DFT results

| Formula | System | Method | Remark | Result |
|---|---|---|---|---|
| α-cristobalite SiO2(101) with 4.9 single silanols per nm² | band of the bend of OH bonded to Si (mixed with the motion of the slab's own bonds; Si-O stretch of OH bonded to Si; the lower in wavenumber of 2 such; one mode per cell) at the reacting site after the step Mg-O-H* + HfCl4 → Mg-O-HfCl3* + HCl (earlier: MgCp2 binds at O-H and loses Cp as CpH, then H2O replaces the grafted group's Cp with OH, releasing CpH), 1.6 nm² cell | r2SCAN+rVV10 | not checked against measurements; the product may have lower forms; less sure, as it couples to atoms that were held | IIR per cell (E ⊥ surface) 0.0 km/mol |
| chlorinated m-HfO2(-111) with 9.2 Cl/nm² | ligand transfer Cl* + Htfac → tfac* + HCl (tfac = trifluoroacetylacetonate), which hands tfac to a top Hf atom (originally bonded to 4 O and 3 Cl), A = 1.31 nm² per surface cell | transition-state theory on ωB97M-V//r2SCAN+rVV10 | r2SCAN+rVV10 missed its lab check on barriers; a higher saddle may lie on the way; a lower path may exist; includes the strain of a crowded layer | log10 r (r in s⁻¹ per free site) from the gas phase at 1 Torr, 150 °C -10.8; log10 r (r in s⁻¹ per free site) from the gas phase at 1 Torr, 250 °C -8.8; log10 r (r in s⁻¹ per free site) from the gas phase at 1 Torr, 350 °C -7.4; log10(k/s⁻¹) from the adsorbed state at 150 °C -5.0; log10(k/s⁻¹) from the adsorbed state at 250 °C -1.7; log10(k/s⁻¹) from the adsorbed state at 350 °C 0.5 |
| CH3CH2OH adsorbed on Mo(110) precovered with 5.3 I per nm² | 1.12 nm² cell | RPBE//rev-vdW-DF2 | the same calculation in rev-vdW-DF2 missed its lab check on clean surfaces; the layer rearranges into a higher form than its reference, and a lower one may exist | binding energy to the surface (negative if bound) 0.12 eV; weakening of adsorption relative to the clean surface (positive if weaker) 0.26 eV |
| α-Al2O3 | Ge_Al, net magnetization 0 μB (q = +1), 1 μB (q = 0) | HSE | one charge is never the lowest (negative U); such values missed their lab check | luminescence band width at 0 K for capture of a hole by the defect with charge 0 0.86 eV |